Calculated properties

compound; space group; theory; volume per atom [A^3/atom]
TaAlCu4; F-43m, No. 216; r2SCAN meta-GGA; 13